DFT results

PBEsol gives the LaScP(100) surface (space group I4/mmm, No. 139) (6.3 Å thick layer) a γ_surf of 1.11 J/m2.
r2SCAN+SOC gives the (001) surface of BaY3Ru (space group Pmma) (13.3 Å film) a γ_surf of 0.59 J/m2.
mBEEF predicts that the Ru2Rh3Pt4(100) surface (space group C2/m, No. 12) (10.9 Å thick layer) (remark: doubtful: it includes the strain energy of another functional's geometry) has a γ_surf of 2.83 J/m2.
LDA gives the (001) face of magnesium germanium nitride (MgGeN2) (space group P21/c, No. 14) (8.3 Å thick layer) (remark: doubtful: it includes the strain energy of another functional's geometry) a γ_surf of 2.19 J/m2.
PBEsol gives the KIBr2(11-20) surface (space group R-3m, No. 166) (7.9 Å thick layer) a γ_surf of 0.08 J/m2.
r²SCAN gives the YPd2Si2(100) surface (space group I4/mmm, No. 139) (8.2 Å thick layer) a γ_surf of 1.68 J/m2.
SevenNet-l3i5 (machine-learned potential) gives the InSeO3F(001) surface (space group P-1, No. 2) (19.6 Å thick layer) a γ_surf of 0.23 J/m2.
PBEsol predicts that the PrZnSbO(101) surface (space group P4/nmm, No. 129) (3.7 Å thick layer) has a γ_surf of 0.64 J/m2.
vdW-DF2 predicts that the Ti2CO(110) surface (space group I41/amd, No. 141) (7.5 Å thick layer) (remark: doubtful: it includes the strain energy of another functional's geometry) has a γ_surf of 2.51 J/m2.
PET-OMat-S (machine-learned potential) gives the Ca2Ag(10-10) surface (space group P-62m, No. 189) (7.1 Å thick layer) a γ_surf of 0.42 J/m2.
HSE06 gives the Ba2FeBiO6(110) surface (space group Fm-3m, No. 225) (11.7 Å thick layer) (remark: not the ground state; doubtful: it includes the strain energy of another functional's geometry) a γ_surf of 0.69 J/m2.
HSE06 predicts that the (101) surface of TaRu5Si4 (space group P4/mmm) (5.7 Å film) (remark: doubtful: it includes the strain energy of another functional's geometry) has a γ_surf of 2.75 J/m2.
vdW-DF3-opt2 gives the VMo4Si3(101) surface (space group I4/mcm, No. 140) (10.7 Å thick layer) (remark: doubtful: it includes the strain energy of another functional's geometry) a γ_surf of 2.71 J/m2.
r²SCAN predicts that the BaCuSi(001) surface (space group P213, No. 198) (6.5 Å thick layer) has a γ_surf of 0.74 J/m2.
r²SCAN predicts that the titania-II(110) surface (3.5 Å thick layer) has a γ_surf of 0.81 J/m2. As measured, TiO2 (rutile, P42/mnm) has a mean surface energy of 2.2 J/m² (anhydrous surface).
MS1 predicts that the Mg4Pd2Ag3(10-10) surface (space group P-3m1, No. 164) (15.6 Å thick layer) (remark: doubtful: it includes the strain energy of another functional's geometry) has a γ_surf of 1.21 J/m2.